According to r2SCAN, a sulfur interstitial defect (S_i) in InGaZnO4 (indium gallium zinc oxide) (No. 10) (ordered cation arrangement, most stable configuration along its hopping path) (remark: a rival form or path lies close; not checked against measurements) has a lowest principal value of the defect elastic dipole, q = +2, Fermi energy at the valence-band maximum (expansion positive) of 16.8 eV, an intermediate principal value of the elastic dipole tensor (positive = expansive) for charge state +2, Fermi level at the VBM of 23.6 eV and a highest elastic dipole principal value for the defect with charge +2, Fermi level at the top of the valence band (expansion positive) of 31.5 eV.
According to PBEsol, interstitial Mn in C (Fd-3m) (in the lowest form on its migration path) (remark: the same calculation in r2SCAN missed its lab check) has a lowest principal value of the defect elastic dipole, q = +1, Fermi energy at the valence-band maximum (expansion positive) of 27.8 eV, an intermediate principal value of the elastic dipole tensor (positive = expansive) for charge state +1, Fermi level at the VBM of 50.6 eV and a highest elastic dipole principal value for the defect with charge +1, Fermi level at the top of the valence band (expansion positive) of 50.6 eV.
At the HSE06 level, a boron interstitial defect (B_i) in rhombohedral lanthanum aluminum oxide (at the lowest point of the migration energy curve) (remark: rough, as the host's stress is far from linear; a rival form or path lies close; depends on the cell's size; not checked against measurements) shows a lowest principal value of the defect elastic dipole, q = +3, Fermi energy at the valence-band maximum (expansion positive) of 6.4 eV, an intermediate principal value of the elastic dipole tensor (positive = expansive) for charge state +3, Fermi level at the VBM of 15.1 eV and a highest elastic dipole principal value for the defect with charge +3, Fermi level at the top of the valence band (expansion positive) of 38.2 eV.
At the HSE06 level, a vacancy–arsenic defect pair (VSi–AsSi) in Si (elemental silicon) (at the lowest point of the migration energy curve) (remark: a rival form or path lies close; the same calculation in r2SCAN missed its lab check) shows a lowest eigenvalue of the elastic dipole tensor in charge state 0 (positive for lattice expansion) of -22.9 eV, a middle principal value of the elastic dipole tensor Pij at q = 0 (positive = expands the crystal) of -5.4 eV and a largest eigenvalue of the defect force-dipole tensor at charge 0 (positive when the defect expands the lattice) of 0.3 eV.